First-principles data

When a (100)-oriented MgLaSn surface in P4/nmm, #129 (18.4-Å-thick slab) is calculated with HSE, the work function is 3.43 eV.
We ran MGGAC on Zr5TaRu8AlGa in P2/m, #10 and found that its density of states within about 0.4 eV of the Fermi level is 0.255 states/eV per atom.
When FeAl6Si2 in P-62m, #189 is calculated with HISS+SOC, the density of states within about 0.4 eV of the Fermi level is 0.234 states/eV per atom.
When the point defect Ta_Hf in SrHfIr2Al in I-4m2, #119 (1-in-5 replacement) is calculated with r²SCAN, the substitution energy is 0.60 eV.
When the point defect Ge_Sn (site 2 of 2) in CdSn3Se4 in P4/mmm, #123 (1-in-12 replacement) is calculated with r²SCAN (remark: doubtful: the cells may differ in a second way, such as a distortion that only some of them made, so their differences needn't come from the stated change), the lattice constant c is 11.88 Å, the mean distance from the doped site to its 6 nearest neighbours is 2.986 Å and the change in volume per atom is 3.257 %.
We ran r²SCAN on the (110) surface of La2NiGa6 in Fm-3m (12.5 Å film) and found that its surface energy is 1.07 J/m².
When the (010) surface of RbKC2 in Pnma (14.3 Å film) is calculated with HSE, the electron affinity is 0.68 eV.
We ran GGA-PBEsol on BaSr3Sb2O in I4mm, #107 and found that its formation energy is -1.64 eV per atom.
When a neutral Ga-on-Nb antisite in NbZn2Ga in P4/mmm (32-atom cell) is calculated with r2SCAN+SOC, the density of states within about 0.4 eV of the Fermi level is 0.229 states/eV per atom.
When Fe3Al2Ge in P6_3/mmc, #194 is calculated with r²SCAN, the lattice constant a is 4.873 Å, the lattice constant c is 7.561 Å, the density is 6.281 g/cm³, the mean distance to the nearest neighbour is 2.497 Å and the shortest distance between two atoms is 2.361 Å.
We ran WC on Ta3NbW4 in Pmmm and found that its density of states within about 0.4 eV of the Fermi level is 0.756 states/eV per atom.
We ran BEEF-vdW on Sc2Co6B in Fm-3m, #225 and found that its density of states within about 0.4 eV of the Fermi level is 1.193 states/eV per atom.